TS2 structure on the Si–O cleavage pathway of Si(OH)F2-OSiH3 (a molecular model of SiO2) reacting with HF in water, 4 further explicit waters, etchant at 1 mol/L, associative path; at this point: Si-O breaks and H transfer / ωB97M-V/SMD//B3LYP-D4 / Wiberg index of the scissile Si–O bond to the leaving group 0.14 / intrinsic atomic orbital (IAO) charge on the Si center 2.08 e / net atomic charge of the leaving O from IAO population analysis -0.90 e
aminated m-HfO2(001) with 3.8 bridging NH2/nm² and 3.8 bridging OH/nm², intact adsorbed Cl2, coverage 0.95 × 10¹⁴ cm⁻² / r2SCAN on r2SCAN+rVV10 geometries (remark: the surface is metastable, as it has a lower form; at best metastable, as a reacted form is lower; a bond of the surface opens) / vacuum-level shift upon adsorption (vs. the adsorbate-free surface) 0.94 eV
β-Si3N4(0001) with 6.0 NH2 and 6.0 NH per nm², band of the antisymmetric N-H stretch of weakly hydrogen-bonded NH2 bonded to Si (5 modes per cell) at the reacting site before the step N-MoF5* + NH3 → N-MoF4(NH2)* + HF (earlier: MoF6 binds at N-H and loses F as HF; one surface proton had also moved), 1.5 nm² cell / rev-vdW-DF2 (remark: such values missed their lab check in r2SCAN+rVV10) / intensity-weighted mean harmonic frequency 3502 cm^-1
third intermediate in the aqueous cleavage of the Si-N bond of Si(NH2)(OH)2-NHSiH3 (a cluster model of silicon nitride) by HF2⁻ with NH4⁺, 3 further explicit waters, etchant at 1 mol/L, its parts already together, associative path; at this point: adduct / B3LYP-D4/C-PCM / distance between the central Si and the leaving N 2.032 Å / new-bond length d(Si–F) 1.654 Å / angle subtended at the central atom by the added group and the leaving group 86 degrees
α-cristobalite SiO2(101) with 4.9 single silanols per nm², band of the antisymmetric deformation of CH3 bonded to C (4 modes per cell) at the reacting site after the step O-H* + Hf(MeCp)2Me(OMe) → O-Hf(MeCp)2Me* + MeOH, 1.6 nm² cell / r2SCAN+rVV10 (remark: not checked against measurements; the product may have lower forms) / IIR per cell (E ⊥ surface) 14 km/mol
anatase TiO2, substitutional vanadium on the Ti site, q = 0, S = 1/2, approximate Cs symmetry / HSE06 / total spin population on the O atoms 0.00 electrons / total spin population on the Ti atoms 0.03 electrons / total spin population on the V atoms 0.97 electrons
AlF3, recoiling F atom, α-AlF3 structure, bonded to 2 Al, 176-atom cell at 0 K, kicked about 3° off the line of one of its bonds, away from that neighbour, 29° from pointing at a bonded neighbour, 57° from the c axis, on a line that passes 0.8 Å from the F atom 5.0 Å ahead, one trajectory after a recoil of 39.1 eV / r2SCAN molecular dynamics / potential energy relative to the perfect crystal at 30.71 fs 18.88 eV / potential energy relative to the perfect crystal at 46.53 fs 24.74 eV / potential energy relative to the perfect crystal at 67.36 fs 27.32 eV / potential energy relative to the perfect crystal at 102.41 fs 22.60 eV / potential energy relative to the perfect crystal at 153.81 fs 20.29 eV / potential energy relative to the perfect crystal at 227.25 fs 18.40 eV
bare Cu2O (111) substrate, surface O atom (bonded to 3 Cu, and to Si of the adsorbate; 0.3 Å above the adsorbate-free surface's top heavy atom) beside reacted Si2Cl6 (split into Cl4Si2 (on Cu and O) and 2 × Cl (on Cu)), coverage 0.81 × 10¹⁴ cm⁻² / HSE06 ΔSCF on r2SCAN+rVV10 geometries (remark: its lab check passed, but had no case like this; another termination may be more stable; the surface is metastable, as it has a lower form; other products may be lower; less sure, as electrons probably drifted into a level that the hole pulls down) / O 1s BE (vs. E_vac of the adsorbate-free surface, one-point calibration to experiment) 536.18 eV / O 1s BE shift from the substrate signal 0.51 eV
intermediate in the aqueous cleavage of the Si-Cl bond of Si(SiH3)3-Cl (a cluster model of silicon after a halogen's etch) by acid hydrolysis with H3O⁺, 2 further explicit waters, etchant at 1 mol/L, associative path; at this point: adduct / B3LYP-D4/C-PCM / distance between the central Si and the leaving Cl 2.799 Å / new-bond length d(Si–O) 1.861 Å / angle subtended at the central atom by the added group and the leaving group 178 degrees
amorphous Hf2Si2O5N2, reaction Hf-O + H2 → Hf-H + H-O of one molecule with one Hf-O bond, at one 2.11 Å bond picked as typical, with the attacked Hf bonded to 4 O and 2 N, and the leaving O to 1 Si and 2 Hf at angles of 97° and 100° to the bond / rev-vdW-DF2 on r2SCAN+rVV10 geometries (remark: barely checked against measurements; a learned potential made the glass; other bonds change too; probably about 0.2 eV too low, to judge by coupled cluster on molecules; the search is unsure in glasses with a metal; includes the molecule's move from another atom, where it may react more easily) / reaction barrier measured from the molecule's most stable state beside the bond 2.02 eV
dissociation of adsorbed CH3OH into CH2OH* and H* on Al-terminated NiAl(100) / harmonic transition-state theory on rev-vdW-DF2 (remark: this method missed its lab check on barriers) / decadic logarithm of the forward rate coefficient in s⁻¹ at 200 °C 1.0 / decadic logarithm of the forward rate coefficient in s⁻¹ at 300 °C 2.9 / decadic logarithm of the forward rate coefficient in s⁻¹ at 400 °C 4.2 / log10 of the reverse reaction rate per site in s⁻¹ at unit coverages and 300 °C -3.0 / log₁₀ of the surface reaction probability per collision from the gas phase at 300 °C -4.7
reaction Ir(MeCp)(chd)* + O* → Ir(cyclo[C(CH2)CHCHCHCH])(chd)* + OH* on Ir(100), chd: 1,3-cyclohexadiene / rev-vdW-DF2 (remark: this method puts whole depositions too far uphill; an adsorbate's ring lies on the surface, and has nearly left its metal) / reaction energy for separately adsorbed reactants and products -1.41 eV
gaseous RhHCl2, name: dichlorohydridorhodium / G0W0@ωB97X-D3(BJ)//ωB97X-D3(BJ) (remark: not checked against measurements; a ground state's spin is unsure) / ionisation energy of occupied level 1, counted from the highest, degenerate levels grouped 10.1 eV / ionisation energy of occupied level 2, counted from the highest, degenerate levels grouped 10.7 eV / ionisation energy of occupied level 3, counted from the highest, degenerate levels grouped 11.2 eV / ionisation energy of occupied level 4, counted from the highest, degenerate levels grouped 11.3 eV / ionisation energy of occupied level 5, counted from the highest, degenerate levels grouped 11.6 eV / ionisation energy of occupied level 6, counted from the highest, degenerate levels grouped 12.3 eV
wurtzite AlN with Mg on 8.33% of the cation sites and Zr on 8.33% of the cation sites, (0001) film at -3% biaxial strain, one quasi-random Al40Mg4Zr4N48 cell, uniform polarization reversal through the layered hexagonal structure / HSE06 on r2SCAN+rVV10 geometries (remark: not checked against measurements) / switching barrier Eb 547.9 meV per formula unit
bare GaN (10-10) substrate, surface Ga atom (bonded to 3 N, and to C of the adsorbate; 0.2 Å above the adsorbate-free surface's top heavy atom) beside reacted SiHMe3 (split into C2H7Si (on N) and CH3 (on Ga)), coverage 1.01 × 10¹⁴ cm⁻² / r2SCAN on r2SCAN+rVV10 geometries (remark: other products may be lower) / initial-state Bader charge of Ga (no core hole) 1.51 e / q_Bader(Ga) with the core hole (hole charge included) 1.81 e
diamond cubic Si [Fd-3m], Zn on Si's site next to interstitial Co, charge -1, spin 1, about C3v symmetry, nucleus: Si with 3 Si at 2.34 Å, 1 Zn at 2.43 Å and 1 Co at 2.65 Å, 2.65 Å from the atom with the most spin, mean of 3 alike / r2SCAN on HSE06 geometries / Voronoi spin population of the atom 0.031 electrons
intermediate minimum along the reaction coordinate for Ga–O scission by H3PO4 in the water-solvated Ga2O3 model cluster GaF2(H2O)-OGa(OH)2(H2O), 3 further explicit waters, etchant at 1 mol/L, a path on which the metal first binds the new group; at this point: with the bond whole and a new group other than water on the metal / ωB97M-V/SMD//B3LYP-D4 / Wiberg index of the scissile Ga–O bond to the leaving group 0.40 / intrinsic atomic orbital (IAO) charge on the Ga center 1.35 e / net atomic charge of the leaving O from IAO population analysis -0.81 e
bare TiN (100) substrate, O atom (bonded to S, and to Ti of the surface) of intact adsorbed SOCl2, coverage 0.86 × 10¹⁴ cm⁻² / RPBE ΔSCF on r2SCAN+rVV10 geometries (remark: its lab check passed, but had no case like this; partly dissociated, with a bond stretched by over 18%; at best metastable, as a reacted form is lower) / O 1s core-level binding energy relative to EF (calibrated against one experimental peak) 531.12 eV
SiH2I2* ⟶ SiHI2* + H* on a 6.3 nm⁻² I-precovered, Si-terminated PtSi(011) surface (b < a < c), 1.58 nm² surface supercell / harmonic transition-state theory on RPBE//rev-vdW-DF2 (remark: the surface itself rearranges) / log10 of the reverse reaction rate per site in s⁻¹ at unit coverages and 300 °C 2.6
ordered Hf0.5Zr0.5O2 [Pc, no. 7], substitutional S on the O site, polar orthorhombic phase, Hf and Zr in alternate (001) planes, charge +2, at a 3-fold site of O, C1 symmetry, atom: the defect's S, with 1 O, 2 Hf and 2 Zr as neighbours / PBEsol at r2SCAN's lattice / highest local vibrational mode (LVM) frequency with only this atom allowed to move 500 cm^-1
monolayer of MoS2, then modified (S replaced by F: 2.9 per nm²), recoil ejection of MoF from the surface, kick along the outward normal to the group MoF as a whole with ligands that it shared with its neighbours, which has 5 Mo-S and 1 F-Mo bonds to the surface and whose Mo lies 1.53 Å below the highest atom, 1.40 nm² cell at 0 K, one trajectory after a recoil of 14.24 eV / r2SCAN molecular dynamics / MoF height at 10.66 fs relative to its initial position 0.50 Å / MoF height at 24.28 fs relative to its initial position 1.02 Å / MoF height at 40.89 fs relative to its initial position 1.52 Å / MoF height at 59.12 fs relative to its initial position 2.04 Å / MoF height at 78.47 fs relative to its initial position 2.58 Å / MoF height at 94.81 fs relative to its initial position 3.01 Å
hydroxylated α-Al2O3(0001), with 15.3 bridging OH per nm², reaction O-H* + SiMe(OMe)3 → O-SiMe(OMe)2* + MeOH (first ligand exchange), 1.37 nm² cell / r2SCAN+rVV10 / position of the slab's highest filled level on the vacuum scale prior to the reaction step -5.57 eV / E_LUMO − E_vac of the slab before reaction -0.60 eV / position of the slab's highest filled level on the vacuum scale following the reaction and release of any volatile product -5.39 eV / E_LUMO − E_vac of the slab after reaction, with any gaseous byproduct removed -0.47 eV
amorphous In2O3, In atom (bonded to 5 O; 3.66 Å from the defect) at interstitial H (charge +1; as a hydroxyl; nearest metals In at 2.6 Å, In at 2.6 Å, In at 2.6 Å, In at 2.7 Å and In at 2.8 Å) / HSE06 on r2SCAN geometries (remark: such values missed their lab check, which had only other elements; a learned potential made the glass) / ¹¹⁵In C_Q -231 MHz
reaction Si2H6* → SiH3SiH2* + H* on Si-terminated tetragonal MoSi2(112) precovered with 4.0 PF3 per nm², 1.24 nm² surface supercell / optB88-vdW//rev-vdW-DF2 (remark: the same calculation in rev-vdW-DF2 missed its lab check on clean surfaces' barriers; the layer has a lower arrangement that the search missed; the surface itself rearranges; counts from the reactant's rearranged layer; the top may be too high, as its layer is in a higher form than the reactant's; the search may have missed a lower arrangement of the layer) / apparent activation barrier, referenced to the gas-phase reactant -0.08 eV
a Si dangling bond (backed by two O and one Si) near the interface of SiO2 on Si(001) (model 2), 0.9 Å into the amorphous SiO2 from interface 1, total charge 0, reaction: Si-Cl + H2O → Si-OH + HCl / HISS (remark: one path at one site in one model; not checked against measurements) / reactant-state energy measured from the neutral passivated site and a gas-phase H2O molecule at infinite separation -0.08 eV / TS energy vs. isolated neutral passivated site + H2O(g) 1.45 eV / final-state energy relative to the isolated neutral passivated site and gas-phase H2O -0.31 eV
non-crystalline In-Ga oxide of metal composition In:Ga = 1:1, Ga atom (bonded to 4 O; 3.23 Å from the defect) at interstitial H (charge -1; as H on metal; nearest metals In at 1.8 Å, Ga at 2.9 Å, Ga at 3.0 Å, Ga at 3.2 Å and Ga at 3.3 Å) / HSE06 on r2SCAN geometries (remark: such values missed their lab check; a learned potential made the glass; usually not the lowest form at this charge) / ⁷¹Ga quadrupole coupling constant (C_Q) -17.4 MHz
the gas-phase ion-pair formation e⁻ + Sc(vinyl)3 → Sc(vinyl)2⁺ + C2H3⁻ + e⁻ / PBE0-D3(BJ)//ωB97X-D3(BJ) (remark: not checked against measurements) / 0 K thermochemical limit for the reaction 8.45 eV
2×1-reconstructed Ge(100) slab with both atoms of every dimer singly H-terminated, Zr atom (in C9H17N2Zr; bonded to 2 N and 5 C, and to Ge of the surface) of the adsorbed product of the step Ge-H* + ZrCp(NMe2)3 → Ge-Zr(C5H5)(NMe2)2* + HNMe2, coverage 0.78 × 10¹⁴ cm⁻² / PBEsol ΔSCF on r2SCAN+rVV10 geometries (remark: its lab check passed, but had no case like this; its calibration, in a metal, may not carry over; the product may have lower forms; less sure for a transition metal in a compound) / Zr 3d5/2 BE (vs. E_vac of the adsorbate-free surface, one-point calibration to experiment) 184.89 eV
reaction tmm* → CH2C(CH)CH2* + H* on Hf/N-terminated HfN(100), tmm: trimethylenemethane / rev-vdW-DF2 (remark: not checked against measurements) / reaction energy for separately adsorbed reactants and products 0.86 eV
CdTe [F-43m, no. 216], N_Te at the Te core of the 30° Shockley partial dislocation, 1/6⟨112⟩ Burgers vector, ⟨110⟩ line direction, (111) glide plane, lowest-energy core among those tried, defects 18.5 Å apart along the line / HSE06 on r2SCAN geometries (remark: the same calculation in r2SCAN missed its lab check in Si; includes the potential of a charged line, which depends on the cell) / dislocation binding energy (positive = attractive), EF at 57% of the gap above the VBM, charge +1 at the core and -1 in the bulk 0.47 eV / dislocation binding energy of the defect with charge -1, positive if attractive -0.11 eV
As vacancy near the interface of pseudomorphic In0.5Ga0.5As on InP(001), d_int = 0.8 Å (in In0.5Ga0.5As, from interface #1) / TASK (remark: one site in one model; one charge is only metastable; the same calculation in HSE06 missed its lab check) / Fermi level position above the In0.5Ga0.5As VBM where the stable charge state changes between +3 and +2 -0.29 eV / Fermi level position above the In0.5Ga0.5As VBM where the stable charge state changes between +3 and +1 -0.51 eV / Fermi level position above the In0.5Ga0.5As VBM where the stable charge state changes between +2 and +1 -0.73 eV / Fermi level position above the In0.5Ga0.5As VBM where the stable charge state changes between -1 and -2 1.17 eV / Fermi level position above the In0.5Ga0.5As VBM where the stable charge state changes between -2 and -3 1.23 eV
the gas-phase protolysis Al(N(CH3)2)3 + PH3 → Al(N(CH3)2)2(PH2) + HN(CH3)2 / ωB97M-V//ωB97X-D3(BJ) / Eckart κ(T) for the highest transition state at T = 100 °C 2.9 / Eckart κ(T) for the highest transition state at T = 200 °C 1.9 / Eckart κ(T) for the highest transition state at T = 300 °C 1.6 / Eckart κ(T) for the highest transition state at T = 400 °C 1.4